Computed values

With r²SCAN, we obtain for the (101) surface plane of YRu₂Ge₂ (I4/mmm) (outermost layer a half layer of Y, subsurface Ru) a surface energy of 2.08 J/m2.
Calculations on the (01-11) surface plane of α-Mg₃Bi₂ (outermost layer Bi, subsurface Mg) with r2SCAN+rVV10 yield a surface energy of 0.59 J/m2.